Computed values

crystal	symmetry	system	functional	remark	result
BiVO4	P4/nbm	+1% biaxial strain in the (001) plane	MACE-MPA-0 (machine-learned potential)	-	strain energy per atom 1.210 meV/atom; average in-plane stress (tensile positive) 1.479 GPa
dimanganese phosphide (Mn2P)	P-62m, no. 189	no spin	GGA-PBE	doubtful: the average over energy may be far from the value at the Fermi level itself, and can even change the other way	DOS near E_F (about ±0.2 eV) 1.073 states/eV per atom